{"formula": "Ba8In2Ga", "sg": "C2/m, No. 12", "xc": "DFT (PBEsol)", "shear modulus [GPa]": 10, "Young's modulus [GPa]": 25}
{"formula": "Te2Se", "sg": "P63mc, No. 186", "xc": "r2SCAN+rVV10", "shear modulus [GPa]": 14, "Young's modulus [GPa]": 36}
{"formula": "ScGa", "sg": "Cmcm", "xc": "r2SCAN meta-GGA", "shear modulus [GPa]": 52, "Young's modulus [GPa]": 129}
{"formula": "Y4Ni3Ge", "sg": "Pm", "xc": "r2SCAN meta-GGA", "shear modulus [GPa]": 34, "Young's modulus [GPa]": 89}
{"formula": "Ta2Se3", "sg": "P21/m, No. 11", "xc": "r2SCAN+rVV10", "shear modulus [GPa]": 52, "Young's modulus [GPa]": 130}
{"formula": "CdSiAsP", "sg": "I212121, No. 24", "xc": "r2SCAN meta-GGA", "shear modulus [GPa]": 38, "Young's modulus [GPa]": 98}
{"formula": "AgCuHgGeS4", "sg": "I-4", "xc": "r2SCAN+rVV10", "shear modulus [GPa]": 19, "Young's modulus [GPa]": 53}
{"formula": "LiNi9O10", "sg": "P-1, No. 2", "xc": "r2SCAN meta-GGA", "shear modulus [GPa]": 99, "Young's modulus [GPa]": 255}
{"formula": "ordered MgTe0.75S0.25", "sg": "P-43m, No. 215", "xc": "r2SCAN+rVV10", "shear modulus [GPa]": 15, "Young's modulus [GPa]": 39}
{"formula": "titanium diselenide", "sg": "Fd-3m, No. 227", "xc": "r2SCAN+rVV10", "shear modulus [GPa]": 29, "Young's modulus [GPa]": 72}
{"formula": "HfSnO4", "sg": "Cmmm, No. 65", "xc": "r2SCAN+rVV10", "shear modulus [GPa]": 103, "Young's modulus [GPa]": 267}
{"formula": "La4Pt3Te", "sg": "P63/mmc", "xc": "r2SCAN+rVV10", "shear modulus [GPa]": 30, "Young's modulus [GPa]": 79}